[HSE03] rhombohedral FeF3, (0001) biaxial strain, ε_∥ = +3%, ε_⊥ = 0: magnetic moment per atom = 0.00 μ_B/atom
[GFN1-xTB (tight binding)] MoSi3C4 (space group P3m1): near-Fermi-level density of states (DOS, window half-width ≈ 0.2 eV) = 0.322 states/eV per atom